{"compound": "dried amorphous SiO2, with strained, exposed Si and 1.4 free OH per nm²", "system": "surface Si atom (bonded to 4 O, and to O of the adsorbate; 1.5 Å below the adsorbate-free surface's top heavy atom) beside intact adsorbed acetylacetone (enol), coverage 0.69 per nm²", "method": "HSE06 ΔSCF on r²SCAN+rVV10 geometries", "remark": "its lab check passed, but had no case like this; one small patch, and a learned potential made the glass; the surface is metastable, as it has a lower form; at best metastable, as a reacted form is lower", "Si 2p3/2 binding energy (referenced to the vacuum level of the adsorbate-free surface, calibrated to one measured line) [eV]": 109.42, "Si 2p3/2 CLS relative to the substrate component [eV]": 0.56}
{"compound": "otherwise H-saturated Ge(001)(2×1)", "system": "reaction GeH3* → GeH* + H2(g) (elimination from an adsorbed fragment; the group's H leaves with one of its own H atoms) at the two atoms of one dimer (Ge-GeH3 and Ge-H), cell cross-section 2.56 nm² parallel to the surface", "method": "ωB97M-V//r²SCAN+rVV10", "remark": "not checked against measurements; a higher saddle may lie on the way; the surface rearranged as it relaxed", "forward activation energy [eV]": 1.88, "reverse activation energy from the adsorbed products [eV]": 0.58}
{"compound": "amorphous In-Ga-O (In:Ga = 1:2) containing one interstitial N₂ molecule", "system": "cavity-adjacent position occupied in the 0 charge state by molecular N₂, with a 2.62 Å In–N bond and the second N uncoordinated by metal, εF at the CBM, chemical potential taken from N₂ gas", "method": "HSE06 hybrid DFT", "remark": "a learned potential made the glass; not checked against measurements; without dispersion; one site in one model", "E_form, charge state 0 [eV]": 2.11}
{"compound": "Hf3As2", "space_group": "Pnma", "system": "r2SCAN structure, axes b < c < a", "method": "r²SCAN + Boltzmann transport with a constant mean free path", "remark": "this method missed its lab check", "ordinary Hall effect (OHE) coefficient in a weak a-axis magnetic field at 295 K (negative for electrons) [×10⁻¹⁰ m³/C]": -5.47, "normal Hall coefficient at 295 K (low field along b, negative for n-type conduction) [×10⁻¹⁰ m³/C]": -20.6, "low-field ordinary Hall coefficient RH at 295 K for B ∥ c [×10⁻¹⁰ m³/C]": -0.032, "ordinary Hall effect (OHE) coefficient averaged over orientations at 295 K (weak field, negative for electrons) [×10⁻¹⁰ m³/C]": -8.69}
{"compound": "oxygen interstitial (O_i) in low-density amorphous InGaZnO₄, density 5.24 g/cc", "system": "site whose relaxed q = 0 state is a peroxy group, bonds in Å: first O to Ga 1.94 and 1.97, second O to Zn 1.97 and In 2.34", "method": "HISS", "remark": "a learned potential made the glass; not checked against measurements, and a related check on crystals missed; a single hole may be bound too weakly; one site in one model; includes a lasting rearrangement of the glass", "(0/1-) level's depth below the conduction band minimum [eV]": 1.22, "(1-/2-) level's depth below the conduction band minimum [eV]": 1.34, "(0/1-) level relative to the valence band maximum [eV]": 2.31, "(1-/2-) level relative to the valence band maximum [eV]": 2.19}
{"compound": "beta-trisilicon tetranitride", "space_group": "P6₃/m", "system": "Hᵢ–P_Si center, charge 0, atom: N with 1 P at 1.73 Å and 2 Si at 1.75 Å, 1.7 Å from the defect", "method": "r²SCAN ΔSCF", "remark": "such values missed their lab check", "N 1s BE shift referenced to the same crystallographic site in the pristine host [eV]": 0.26, "N 1s core-level shift with respect to the site-averaged pristine bulk value [eV]": 0.36, "initial-state component of the nitrogen 1s XPS chemical shift, referenced to the same crystallographic site in the defect-free host [eV]": 0.49, "final-state term of the N 1s CLS (referenced to the equivalent site in the defect-free bulk) [eV]": -0.23}
{"compound": "pristine W(110)", "system": "reaction Mo(CO)6 → Mo(CO)6* (between the inhibitors) at a full inhibitor layer of isopropanol (bound by iPrOH → C3H7O* + ½ H2; 4.0 per nm²), less one molecule per cell,, 1.48 nm² slab cell, gas phase at 10 Pa", "method": "transition-state theory on rev-vdW-DF2//r²SCAN+rVV10", "remark": "not checked against measurements; from a constrained structure, not a true saddle; the inhibitors move aside, over an unknown barrier; the top may be a constrained point on the way into the layer; with estimated vibrations", "log10 of the net rate per site in s⁻¹ at 150 °C, ignoring competing reactions": -9.4, "log10 of the net rate per site in s⁻¹ at 250 °C, ignoring competing reactions": -8.0, "log10 of the net rate per site in s⁻¹ at 350 °C, ignoring competing reactions": -7.0}
{"compound": "ZB gallium(III) arsenide", "system": "Na_Ga, q = -2, no scattering by free electrons or holes", "method": "HSE06 (partly with r²SCAN force constants) + T-matrix and Boltzmann transport", "remark": "the same calculation in r2SCAN missed its lab check on dopants that give free carriers; the defect's scattering is probably a little low", "lattice heat conductivity for 1 × 10¹⁷ defects per cubic centimetre at 300 K [W/(m K)]": 46.0, "κL at 300 K with 1 × 10¹⁸ defects/cm³ [W/(m K)]": 44.4, "κL at 300 K with 1 × 10¹⁹ defects/cm³ [W/(m K)]": 36.6, "lattice thermal conductivity at 300 K for a defect concentration of 1 × 10²⁰ cm⁻³ [W/(m K)]": 20.8, "phononic thermal conductivity at 300 K with 1 × 10²¹ defects per cubic centimetre [W/(m K)]": 7.35}
{"compound": "gas-phase DEA channel PH₂(NCO) + e⁻ → PH₂⁻ + NCO", "method": "B2GP-PLYP-D3(BJ)//ωB97X-D3(BJ)", "remark": "not checked against measurements", "thermodynamic threshold (T = 0 K) [eV]": 2.52}
{"compound": "triclinic Ge₄Se₃S", "space_group": "P1̄", "system": "La_Ge, ordered alloy, 2i site coordinated by 1 S and 2 Se, mean distance 2.53 Å", "method": "HSE06 hybrid DFT", "closest lanthanum–sulfur distance, charge state +1 [angstrom]": 2.93, "lanthanum displacement from the lattice site in the +1 charge state [angstrom]": 0.65}
{"compound": "CuH* + H* → Cu* + H₂* on Cu(111)", "method": "harmonic transition-state theory on rev-vdW-DF2", "remark": "this method missed its lab check on barriers", "log₁₀(k1/s⁻¹), forward step, per site with θ = 1 for each adsorbed reactant, T = 200 °C": 6.1, "log₁₀(k1/s⁻¹), forward step, per site with θ = 1 for each adsorbed reactant, T = 300 °C": 7.5, "log₁₀(k1/s⁻¹), forward step, per site with θ = 1 for each adsorbed reactant, T = 400 °C": 8.4, "log10(k_rev/s⁻¹) at 300 °C, per site at unit coverages": 5.3}
{"compound": "Si dangling bond bonded to two Si atoms and one O atom near the SiO₂/strained Si₀.₇₅Ge₀.₂₅(001) interface, Si₀.₇₅Ge₀.₂₅ at the in-plane lattice constant of Si", "system": "0.7 Å into the Si0.75Ge0.25 from interface 2, total charge 0, reaction: Si-H → bare Si + H on a nearby anion", "method": "r2SCAN meta-GGA", "remark": "one path at one site in one model; the same calculation in HSE06 missed its lab check", "energy barrier from the initial state to the transition state [eV]": 3.21, "reverse reaction barrier [eV]": 0.58, "ΔE = E_final − E_initial [eV]": 2.63}
{"compound": "sinoite (disilicon dinitride oxide)", "system": "Hᵢ–V_Si center, charge -2, spin 1/2, about C1 symmetry, nucleus: N with 2 Si at 1.69 to 1.70 Å, with the most spin", "method": "DD-PBE0 on HSE06 geometries", "¹⁴N isotropic hyperfine coupling constant [MHz]": 41.5, "axial part b of the ¹⁴N hyperfine interaction (A∥ = a_iso + 2b) [MHz]": 37.9, "¹⁴N quadrupole coupling constant e²qQ/h [MHz]": 5.31, "net unpaired spin inside the atomic Voronoi polyhedron [electrons]": 0.812}
{"compound": "W native oxide, modeled as a-WO₃ with 4.1 OH/nm²", "system": "reaction Mo(C6H6)2 → C12H11Mo* + H* (by C-H scission), cell footprint 1.46 nm²", "method": "HSE06-D3(BJ)//r²SCAN+rVV10", "remark": "r2SCAN+rVV10 missed its lab check on barriers; a higher saddle may lie on the way; a lower path may exist; an electron probably moves on adsorption; its electronic state is in doubt; may be too low, as electrons probably enter the slab's coarsely sampled conduction band; one patch of a glass that a learned potential made; the adsorbed molecule is an ion; the path was followed in a higher electronic state", "surface reaction barrier starting from the adsorbed state [eV]": 1.74}
{"compound": "[Cu(H₂O)₆]²⁺ + NH₃ = [Cu(NH₃)(H₂O)₄]²⁺ + 2 H₂O (aqueous)", "method": "ωB97M-V/C-PCM//B3LYP-D4 with no outer waters", "remark": "the same calculation in ωB97M-V/SMD missed its lab check", "log10 of the association constant at 25 °C": 5.9}
{"compound": "an isolated pair of neutral Co and Os atoms", "system": "lowest electronic state found, spin-unrestricted", "method": "scalar-relativistic MP2", "remark": "less sure, as one determinant describes the pair poorly; unlike r2SCAN's", "number of excess majority-spin electrons at a distance of 1.6 Å": 1}